First-principles data

When Y3AlO6 (R-3) (at 9 GPa) is calculated with optB86b-vdW, the theoretical electronic band gap is 4.79 eV.

When Mg<sub>2</sub>ZnS<sub>2</sub>Se (I4mm) is calculated with HSE, the theoretical electronic band gap is 2.08 eV.

We ran HSE on HfIrSn (Pnma) and found that its theoretical electronic band gap is 0.00 eV.

When ordered MnAl<sub>1.5</sub>Ga<sub>1.5</sub> (C222) ((001) biaxial strain, ε = +2.4%) is calculated with v2-sregTM, the theoretical electronic band gap is 0.00 eV.

When rhombohedral UCaO<sub>4</sub> is calculated with r²SCAN, the theoretical electronic band gap is 2.51 eV.

When CTe2 (Pbcn) (+2.4% biaxial strain in the (001) plane, other dimensions held) is calculated with TASK, the theoretical electronic band gap is 1.82 eV.

When NiPtTe<sub>10</sub> (C2/m) (ε<sub>biax</sub> = +2% in the (001) plane, all other strains zero) is calculated with HISS, the theoretical electronic band gap is 0.00 eV.

When WNi2 (Cmcm) is calculated with BLYP, the theoretical electronic band gap is 0.00 eV.

We ran GGA-PBEsol on TaPd<sub>5</sub>Zn<sub>4</sub> (P4/mmm) and found that its theoretical electronic band gap is 0.00 eV.

When MgZnSc4Se8 (F-43m) is calculated with r²SCAN, the theoretical electronic band gap is 0.96 eV.

When Sc<sub>2</sub>IrNi<sub>2</sub>Pt (C2/c) (+2.25% [001]/[010] shear strain) is calculated with r²SCAN, the theoretical electronic band gap is 0.00 eV.

We ran revM06 on NaCd<sub>2</sub>InS<sub>4</sub> (I-42m) and found that its theoretical electronic band gap is 3.93 eV.

We ran TM on Cs<sub>2</sub>KNiF<sub>6</sub> (Fm-3m) and found that its theoretical electronic band gap is 0.00 eV.

When RuCo3 (P-6m2) is calculated with LDA, the theoretical electronic band gap is 0.00 eV.

When SrV10O15 (Cmce) (+1% uniaxial strain along [010]) is calculated with HSE (remark: doubtful), the theoretical electronic band gap is 0.41 eV.

When AlMoN<sub>2</sub> (Pmma) is calculated with r²SCAN, the theoretical electronic band gap is 0.00 eV.